Formula	Space group	Functional	Result
Al3GaPAs2Sb	P1	SevenNet-0+D3(BJ) (machine-learned potential)	longitudinal speed of sound in a polycrystal 5.205 km/s; transverse speed of sound in a polycrystal 2.625 km/s; elastic Debye temperature 306.6 K
SrTiPt2Al	I-4m2	r2SCAN	density of states within about 0.2 eV of the Fermi level 0.963 states/eV per atom